{"formula": "a-Ga-Zn-O (cation ratio Ga:Zn = 1:5)", "case": "Zn atom (with a share of the trapped electrons; neighbours O at 1.97, 1.98 and 2.12 Å; nearest metal Zn at 2.49 Å; 1.86 Å from the defect) at an O vacancy (charge 0; the missing O was bonded to 1 Ga and 3 Zn; nearest metals Zn at 1.4 Å, Zn at 1.8 Å, Zn at 1.9 Å, Ga at 3.0 Å and Zn at 3.4 Å)", "xc": "LAK on r²SCAN geometries", "remark": "such values missed their lab check; a learned potential made the glass; includes a lasting rearrangement of the glass", "zinc-67 quadrupolar coupling C_Q [MHz]": 18.7, "quadrupolar asymmetry": 0.75}